DFT results

| formula | symmetry | system | method | result |
|---|---|---|---|---|
| orthorhombic AgScSeSrTe2 | Cmcm | - | r²SCAN | electron effective mass m* 0.61 m0 |
| RhPoBr | C2/m | sheet, 1 layer | optB88-vdW | electron affinity (EA) 4.18 eV |